First-principles data

GaIn5N3Sb3 (space group Pmm2, orthorhombic) by DFT (PBEsol) => formation energy 0.19 eV atom⁻¹
ordered Mg0.5Hg0.25Zn0.25S (space group I-42m, tetragonal) by SCAN+rVV10 (remark: doubtful: it includes the strain energy of another functional's geometry) => formation energy -1.13 eV atom⁻¹
ordered Sn0.2Ge0.7Si0.1 (space group Cm, monoclinic) by DFT (r2SCAN) => formation energy 0.04 eV atom⁻¹
C2Sc3Y3 (space group C2/m, monoclinic), C2/m site ordering, fraction of unlike pairs = 50% by SevenNet-l3i5 (machine-learned potential) => formation energy -0.34 eV atom⁻¹